In2AlAs2Sb (P3m1, trigonal) / HSE06 / bulk modulus 56 GPa
Na2Se (sodium selenide) (P-3m1, trigonal) / r²SCAN (remark: without LO-TO splitting) / highest zone-center phonon frequency 188 cm-1